Simulation summary

PdPt$_{4}$RhTa$_{6}$ [I4/mmm] | r2SCAN | crystal density: 17.93 g/cc | mean nearest-neighbour distance: 2.806 Å | cell length a: 3.969 Å | unit-cell parameter c: 24.41 Å | mean Rh–neighbor distance (12 nearest neighbors): 2.810 Å | mean Pd–neighbor distance (12 nearest neighbors): 2.810 Å